First-principles data

r2SCAN + transition-state theory with r2SCAN vibrations run on orthorhombic calcium monosilicide (CaSi) in Cmcm, 0.2 at.% excess Si (remark: this method missed its lab check on diffusion in compounds; a lower path may exist; uses lower magnetic states in which it wasn't relaxed) finished: diffusion activation energy Q of Ca along [100] for net transport, not tracer diffusion, at 300 °C = 1.00 eV, log₁₀(D_a / cm² s⁻¹) for net Ca transport at 100 °C (non-tracer) = -19.3, log₁₀(D_a / cm² s⁻¹) for net Ca transport at 300 °C (non-tracer) = -14.5, log₁₀(D_a / cm² s⁻¹) for net Ca transport at 400 °C (non-tracer) = -13.2, frequency factor D_0 for net Ca transport along a (not the tracer value) = 2e-06 cm²/s, ΔV* for Ca diffusion ∥ a (net transport, not tracer) = 1.07 atomic volumes
PBE0-D3(BJ)/SMD//B3LYP-D4 with no outer waters run on aqueous ligand substitution [Ta(C3H2O4)(OH)3(H2O)] + C3H4O4 → [Ta(C3H2O4)(C3H3O4)(OH)2(H2O)] + H2O, ligand, in any protonation state: malonate (remark: not checked against measurements, and ωB97M-V/SMD's mean absolute error on binding constants is 8.1 log units) finished: log K_eq at 25 °C = -3.1
PBEsol run on cubic In2PtLi in Fm-3m, r2SCAN structure finished: Sharvin conductance per unit area through the (001) plane = 0.631 ×10¹⁵ S/m², Sharvin conductance per unit area through the (110) plane = 0.618 ×10¹⁵ S/m², Sharvin conductance per unit area through the (111) plane = 0.638 ×10¹⁵ S/m²
harmonic transition-state theory on rev-vdW-DF2 run on *NH3 → *NH2 + *H on Ir(111) predosed with fluorine to 7.8 atoms nm⁻², 1.03 nm² cell (remark: this method missed its lab check on clean surfaces' barriers) finished: log10 of the forward rate coefficient in s⁻¹ at 200 °C = -6.9, log10 of the forward rate coefficient in s⁻¹ at 300 °C = -3.3, log10 of the forward rate coefficient in s⁻¹ at 400 °C = -0.8, log10 of the backward rate constant in site⁻¹ s⁻¹ at 300 °C and unit coverages = 6.1
ωB97M-V//ωB97X-D3(BJ) run on gas-phase dissociation GaMe2(OEt)⁻ → GaMe(OEt) + CH3⁻ (remark: not checked against measurements; the ion is at best metastable) finished: D(0 K) = 3.14 eV
transition-state theory on optB88-vdW//r2SCAN+rVV10 run on amorphous SiO2 with 4.1 OH per 100 Å² of surface, reaction O-H* + RuO4 → O-RuO3(OH)* at a full inhibitor layer of trimethoxy(propyl)silane (bound by Si(nPr)(OMe)3 + H* → SiC5H13O2* + CH4O; 2.8 per nm²), 1.45 nm² cell, gas at 10 Pa (remark: not checked against measurements; an unconfirmed saddle; one patch of a glass that a learned potential made; the product can fall back, so it assumes a further step that takes 1 s; the slab has a lower form; with estimated vibrations) finished: log10 of the net rate per site in s⁻¹ at 150 °C, ignoring competing reactions = -28.3, log10 of the net rate per site in s⁻¹ at 250 °C, ignoring competing reactions = -25.2, log10 of the net rate per site in s⁻¹ at 350 °C, ignoring competing reactions = -23.1
LDA run on ZnO (wurtzite), Be content 25% of cation sites, (0001) film at -2% biaxial strain, one quasi-random Zn36Be12O48 cell (remark: not checked against measurements) finished: static relative permittivity ε_r normal to c at constant strain = 8.34, ε_zz (static, z ∥ c) at constant strain = 9.40
rev-vdW-DF2//r2SCAN+rVV10 run on hydroxylated m-HfO2(-111) with 2.3 terminal and 2.3 bridging OH groups per nm², reaction O-H* + (O)2Hf(NMe2)2* → (O)3Hf(NMe2)* + HNMe2 (later ligand exchange; following O-H* + Hf(NMe2)4 → O-Hf(NMe2)3* + HNMe2 and then O-H* + O-Hf(NMe2)3* → (O)2Hf(NMe2)2* + HNMe2; the grafted Hf is bonded to four O of the surface), 1.31 nm² cell (remark: r2SCAN+rVV10 missed its lab check on barriers; may be largely strain) finished: activation energy relative to the initial point of the path = 0.70 eV, reverse reaction barrier relative to the adsorbed product state = 0.53 eV, overall barrier height, largest energy difference between any state and a later, higher one, counting desorption = 1.82 eV
HISS run on monoclinic indium gallium zinc oxide (InGaZnO4) in P2/m, complex of interstitial fluorine and interstitial hydrogen, with its cations ordered, net spin 2 μB at charge +2 and 1 μB at charge +1 (remark: the same atoms are lower as another defect) finished: generalised configuration coordinate offset ΔQ between the +2 and +1 charge states = 3.14 amu^½ Å, maximum displacement of any atom between the q = +2 and q = +1 geometries = 0.19 Å
r2SCAN run on hexagonal InPt2Y in P63/mmc, r2SCAN structure finished: Sharvin conductance per unit area through the (0001) plane = 0.447 ×10¹⁵ S/m², Sharvin conductance per unit area through the (10-10) plane = 0.596 ×10¹⁵ S/m², Sharvin conductance per unit area through the (11-20) plane = 0.585 ×10¹⁵ S/m², Sharvin conductance per unit area through the (10-11) plane = 0.585 ×10¹⁵ S/m²
DD-RSH-CAM run on periclase (magnesia), interstitial titanium (remark: the guest may have taken a host atom's site) finished: r_min(Ti–O), charge state q = +4 = 1.81 Å
PBEsol run on 3-atom Mo cluster on Ru(0001), with a full layer of H in fcc hollows, lowest form found, including any reaction with the surface (remark: the same calculation in r2SCAN+rVV10 missed its lab check; it reacts with the surface, and a lower structure may well be missing) finished: energy released per atom when isolated adatoms aggregate into the cluster (positive if exothermic) = 1.50 eV, E/atom above the bulk metal = 1.08 eV, E_b/n relative to isolated gas-phase atoms (positive = bound) = 6.04 eV
RPBE run on CrB-type YSi in Cmcm (remark: not checked against measurements) finished: (ρ₀λ)_a, constant mean free path = 57.0 ×10⁻¹⁶ Ω m², ρλ along the b axis at constant λ = 33.3 ×10⁻¹⁶ Ω m², ρ₀λ product along c (constant mean free path approximation) = 8.26 ×10⁻¹⁶ Ω m², orientation-averaged ρ₀λ figure of merit in the constant-mean-free-path approximation = 17.8 ×10⁻¹⁶ Ω m²
r2SCAN+rVV10 run on N adatom on clean In0.5Ga0.5As(110), coverage 0.69 per nm² (remark: the alloy is an ordered stand-in; a bond of the surface opens) finished: shortest bond from adsorbate N to surface In = 2.13 Å, shortest bond from adsorbate N to surface Ga = 1.90 Å, shortest bond from adsorbate N to surface As = 1.84 Å
r2SCAN run on antipolar orthorhombic Pbca HfO2 with a strontium cation fraction of 3.12% and a compensating oxygen-vacancy concentration of 1.56% of O sites, clamped to the polar phase's (111) plane at -2% biaxial strain, in its own lowest orientation, one quasi-random Hf31SrO63 cell (remark: not checked against measurements) finished: total energy difference with respect to the Pca2_1 ferroelectric film = -24.8 meV per formula unit
r2SCAN run on Hf0.5Zr0.5O2 with the monoclinic P21/c structure, Be acceptors on 3.12% of the cation sublattice, O-site vacancies (1.56%) providing charge compensation, clamped to the polar phase's (001) plane at -2% biaxial strain, in its own lowest orientation, one quasi-random Zr16Hf15BeO63 cell (remark: not checked against measurements) finished: shortest pseudocubic lattice parameter = 4.948 Å, middle pseudocubic lattice parameter = 5.156 Å, longest pseudocubic lattice parameter = 5.378 Å
DD-RSH-CAM run on cuprite (dicopper oxide), copper-site bismuth (remark: this charge state isn't settled) finished: r_min(Bi–O), charge state q = +1 = 2.32 Å, distance of the Bi atom from the lattice site, charge +1 = 0.00 Å, r_min(Bi–O), charge state q = 0 = 2.34 Å, distance of the Bi atom from the lattice site, charge 0 = 0.00 Å
HISS run on V_O near the a-SiO2/β-Ga2O3(-201) interface, 1.4 Å into the amorphous SiO2 from interface 1, at a site bonded to 2 Si (remark: one site in one model; a metastable level in HSE06; the same calculation in HSE06 missed its lab check) finished: (+1/0) defect level above E_V of β-Ga2O3 = 3.22 eV
HSE06 on r2SCAN geometries run on amorphous ternary oxide containing indium and zinc in a mole ratio of 1 to 5, Zn atom (bonded to 4 O; 2.36 Å from the defect) at interstitial H (charge -1; as H on metal; nearest metals Zn at 1.6 Å, Zn at 1.9 Å, Zn at 2.4 Å, Zn at 2.4 Å and Zn at 2.9 Å) (remark: such values missed their lab check; a learned potential made the glass; usually not the lowest form at this charge) finished: zinc-67 quadrupolar coupling C_Q = 23.9 MHz
RPBE on rescaled r2SCAN geometries run on hexagonal molybdenum monophosphide (MoP) in P-6m2, free-standing (0001) slab, 1.75 nm thick,, 11 atomic layers, both faces Mo-terminated, with 5.5 N atoms/nm² adsorbed in an ordered layer on the top face (remark: not checked against measurements) finished: E_ads per N atom (vs. ½ N2, negative = exothermic, ZPE excluded) = -1.54 eV
transition-state theory on HSE06-D3(BJ)//r2SCAN+rVV10 run on wurtzite CoO(0001) with 5.7 bridging OH per nm² (a model of cobalt's native oxide), tetrakis(dimethylamido)hafnium adsorbed on a full inhibitor layer of aniline (bound by aniline + OH* → C6H6N* + H2O; 3.6 per nm²), less one molecule per cell,, 1.40 nm² cell (remark: not checked against measurements; with estimated vibrations) finished: Arrhenius activation energy of molecular desorption at 250 °C = 0.99 eV, log10 of the molecular desorption rate constant in s⁻¹ at 150 °C = 7.3, log10 of the molecular desorption rate constant in s⁻¹ at 250 °C = 9.5, log10 of the molecular desorption rate constant in s⁻¹ at 350 °C = 11.1
rev-vdW-DF2//r2SCAN+rVV10 run on amorphous WO3 with 4.1 OH per nm² (a model of tungsten's native oxide), reaction MoO2(acac)2 → MoO2(acac)* + acac* (MoO2(acac)2 = bis(acetylacetonato)dioxomolybdenum), 1.46 nm² cell (remark: r2SCAN+rVV10 missed its lab check on barriers; from a constrained structure, not a true saddle; one patch of a glass that a learned potential made) finished: activation barrier from the adsorbed state = 1.69 eV, E_TS − E(separated reactants) = 0.38 eV
ωB97M-V//ωB97X-D3(BJ) run on reaction AlH(CH3)2(g) + SiH2Cl2(g) → AlH(SiHCl2)(CH3)(g) + CH4(g) finished: Eckart tunneling coefficient of the highest-lying transition state at 100 °C = 4.3, Eckart tunneling coefficient of the highest-lying transition state at 200 °C = 2.3, Eckart tunneling coefficient of the highest-lying transition state at 300 °C = 1.7, Eckart tunneling coefficient of the highest-lying transition state at 400 °C = 1.5
r2SCAN+rVV10//rev-vdW-DF2 run on sublimation Al2(dmae)2Cl4(s) → Al2(dmae)2Cl4(g), molecular crystal, space group P21/c, 2 formula units per primitive cell, hypothetical packing copied from the Ga analogue (remark: the same calculation in rev-vdW-DF2 missed its lab check on differences between like compounds) finished: E_sub (no ZPE or thermal corrections) = 151.8 kJ mol⁻¹, heat of sublimation at 298 K = 147.0 kJ mol⁻¹
rev-vdW-DF2//r2SCAN+rVV10 run on CF4 on hydroxylated bixbyite Y2O3(111) with 3.1 bridging OH per nm², coverage 0.52 per nm², intact (remark: not checked against measurements) finished: adsorbate binding energy E_b (more negative = stronger binding) = -0.24 eV
TASK run on an O vacancy with added N near the interface of amorphous SiO2 on amorphous InGaZnO4, 1.3 Å into the amorphous InGaZnO4 from interface 1 (remark: one site in one model; a metastable level in HSE06; the passivant doesn't stay bonded at the defect; includes a wider rearrangement of the stack; the same calculation in HSE06 missed its lab check) finished: E(+3/+2) − E_V, with E_V of amorphous InGaZnO4 = 1.26 eV
r2SCAN run on Hf0.5Zr0.5O2 with the monoclinic P21/c structure, Mg acceptors on 3.12% of the cation sublattice, O-site vacancies (1.56%) providing charge compensation, clamped to the polar phase's (001) plane at +2% biaxial strain, in its own lowest orientation, one quasi-random Zr16Hf15MgO63 cell (remark: not checked against measurements) finished: shortest pseudocubic lattice parameter = 5.148 Å, middle pseudocubic lattice parameter = 5.150 Å, longest pseudocubic lattice parameter = 5.363 Å
HSE06 on r2SCAN geometries run on GaAs in F-43m, interstitial Ni at the As core of the 30° Shockley partial, Burgers vector 1/6⟨112⟩, line along ⟨110⟩, glide plane (111), core structure: glide set, with its core atoms paired along the line, one defect per 16.0 Å of line (remark: not checked against measurements) finished: stable q (core site, E_F − E_V = E_g/2) = -1 e, equilibrium charge state q in the bulk for E_F = E_VBM + E_g/2 = 0.00 e, ε(+1/0) − E_VBM in the bulk = 0.60 eV
r2SCAN run on amorphous InGaZnO_x (In/Ga/Zn molar ratio 2/2/1), In atom (bonded to 6 O; 3.20 Å from the defect) at interstitial H (charge -1; as H on metal; nearest metals Zn at 1.9 Å, In at 1.9 Å, In at 2.1 Å, In at 3.2 Å and In at 3.3 Å) (remark: such values missed their lab check, which had only other elements; a learned potential made the glass; usually not the lowest form at this charge) finished: ¹¹⁵In nuclear quadrupole coupling constant (C_Q) = -116 MHz, asymmetry parameter η of the electric field gradient tensor = 0.57
scalar-relativistic r2SCAN run on pair of neutral V and Pt atoms in vacuum, lowest electronic state found, head-on collision, by centre-of-mass energy (remark: not checked against measurements; r2SCAN's free V atom has a configuration that isn't the lowest in CCSD(T); lacks spin-orbit coupling, which matters here) finished: minimum approach distance at an energy of 1 eV = 1.646 Å, minimum approach distance at an energy of 3 eV = 1.590 Å, minimum approach distance at an energy of 10 eV = 1.467 Å, minimum approach distance at an energy of 30 eV = 1.297 Å, minimum approach distance at an energy of 100 eV = 1.070 Å
RPBE + defect scattering theory run on orthorhombic platinum monosilicide (PtSi) in Pnma, silicon-site phosphorus (remark: not checked against measurements; the crystal distorts easily, so it may depend on the cell) finished: direction-averaged residual resistivity per atomic percent in the dilute limit = 8.97 μΩ cm per at.%
r2SCAN run on amorphous InGaZnO_x (In/Ga/Zn molar ratio 1/1/2), Ga atom (bonded to 4 O at 1.85 to 1.87 Å), defect-free, quenched sample 3 (remark: such values missed their lab check; a learned potential made the glass) finished: C_Q (e²qQ/h) of ⁷¹Ga = -7.0 MHz, asymmetry parameter η of the electric field gradient tensor = 0.47